Computed values

* rhombohedral Cl6InLi2Rb (R-3, #148), neutral vacancy on the Cl sublattice (V_Cl), cell size N_atoms = 30: HSE06 calculated widest gap near the Fermi level 2.743 eV, calculated gap between filled and empty levels 1.409 eV, net spin moment of the cell 1 μB, largest spin moment on one atom 0.305 μB
* orthorhombic Ga3Mo2Ta4Zn (Amm2, #38): PET-OMAD-S (machine-learned potential) elastic Debye temperature 374.0 K
* cubic ordered Ba0.25Sr0.75O (Pm-3m, #221), O-site Br (Br_O) (next to 2 Ba and 4 Sr), 1 out of 16: r2SCAN (remark: doubtful: the moment doesn't fit the electron count, so bands are partly filled on this k-mesh) net spin moment of the cell 0.689 μB, largest spin moment on one atom 0.016 μB
* ordered PtS1.5Se0.5, neutral S-on-Se antisite defect (S_Se) in a sheet, 36-atom supercell, elemental reference states: r2SCAN defect formation energy -0.05 eV
* gallium-III (I4/mmm, #139), (110) slab, 10.0-Å-thick slab: HSE06 (remark: doubtful: it includes the strain energy of another functional's geometry) surface energy 0.58 J/m2; vs experimental value: Ga (Cmce): mean surface energy = 0.77 J/m² (293 K)
* HfCr6P4 (P-6m2), As substituting for P (6-fold site), 1 in 12: PBEsol (remark: doubtful: the cells may be in different spin or electronic states, so their differences needn't come from the stated change) substitution energy 0.82 eV
* ZrPd3Hg4 (I4/mmm): HSE06 density of states within about 0.4 eV of the Fermi level 0.589 states/eV per atom
* V8Zn (I4/mmm): HSE06 density of states within about 0.4 eV of the Fermi level 0.884 states/eV per atom
* monoclinic Al4As3N (C2, #5), neutral Al self-interstitial (Al_i), 48-atom supercell, elemental reference states: PET-OMAD-S (machine-learned potential) defect formation energy -0.19 eV
* monoclinic AuCuSr2 (P2_1/m, #11): PET-MAD-S 1.6 (machine-learned potential) energy of formation -0.44 eV/atom
* BaPbHgO2Br2 (Cm), (010) surface, 8.2 Å film: HSE06 mean distance to the nearest neighbour 2.430 Å, distance between the film's outermost nuclei 7.402 Å, shortest distance between two atoms 1.972 Å
* rhombohedral ordered In0.75Ga0.25As (R3m, #160), neutral H at an interstitial site (H_i), cell size N_atoms = 48: r2SCAN (remark: doubtful: the moment doesn't fit the electron count, so bands are partly filled on this k-mesh) net spin moment of the cell 0.744 μB, largest spin moment on one atom 0.047 μB
* CaPd4Bi2 (P42/mnm), (100) surface, 12.0 Å film: HSE06 work function 3.67 eV
* trigonal AsGa4In2N5 (P3, #143), neutral vacancy on the N sublattice (V_N) (next to 3 Ga and 1 In), cell size N_atoms = 36: HSE06 calculated widest gap near the Fermi level 1.823 eV, calculated gap between filled and empty levels 0.000 eV
* tetragonal Ga2Ti2Y (I4/mmm, #139): r2SCAN net moment 0.44 μB/atom
* trigonal Bi3S2Te (P-3m1, #164), neutral vacancy on the Bi sublattice (V_Bi) (next to 6 S), 48-atom supercell, elemental reference states: r²SCAN+D3(BJ) (remark: doubtful) defect formation energy 2.87 eV
* tetragonal RuZn3 (I4/mmm, #139), (100) slab, 5.6-Å-thick slab: HSE06 (remark: doubtful: it includes the strain energy of another functional's geometry) surface energy 1.74 J/m2
* Ag2Au8Sc, film with its surfaces parallel to the (100) planes, slab thickness of about 14 Å, surface indexed in the ordered cell: PBEsol (remark: doubtful) density of states within about 0.2 eV of the Fermi level 0.297 states/eV per atom
* In2Al4AsSb5 (P1), Mg substituting for In (next to 1 As and 3 Sb), 1 in 4: PBEsol (remark: doubtful) substitution energy -0.08 eV
* monoclinic ordered Cd0.5Zn0.5Se0.75Te0.25 (Pm, #6), Se-site As (As_Se) (site 5 of 6), 1 out of 12: r²SCAN+D3(BJ)-ATM (remark: doubtful) net spin moment of the cell 0.333 μB, largest spin moment on one atom 0.109 μB
* tetragonal FePt2Zn (P4/mmm, #123), (110) slab, 9.8-Å-thick slab: LDA work function 5.22 eV
* tetragonal Bi2HgSn2 (P4/mbm, #127), (100) slab, 12.9-Å-thick slab: PET-OMat-S (machine-learned potential) surface energy 0.19 J/m2
* monoclinic BaClN3 (P2_1/m, #11), (010) slab, 4.4-Å-thick slab: HSE06 calculated band gap 5.66 eV
* lacunar spinel GaSe8V4 (F-43m, #216), (001) slab, 10.0-Å-thick slab: HISS (remark: doubtful: the cells may differ in a second way, such as a distortion that only some of them made, so their differences needn't come from the stated change) largest spin moment on one atom 2.015 μB